DFT results

| compound | case | method | remark | result |
|---|---|---|---|---|
| 8-formula-unit CaTiO3 perovskite supercell with 1 Al substituted for Ti and 1 F for O | lowest in energy of the arrangements tried, cell shape and volume relaxed, space group P1 | r2SCAN+rVV10 | not checked against measurements | largest deviation of O from its ideal lattice site 0.46 Å; largest deviation of F from its ideal lattice site 0.44 Å |
| MeCHO adsorbed on hydroxylated α-Al2O3(0001), with 15.3 bridging OH per nm² | molecular adsorption, coverage 0.73 nm⁻² | r2SCAN+rVV10 | - | length of the shortest O-H···O H-bond, measured from the surface H atom to the acceptor 1.97 Å; largest C-O bond length change upon adsorption 0.012 Å; largest C-H bond length change upon adsorption -0.008 Å; largest change in C–C bond distance upon adsorption -0.004 Å |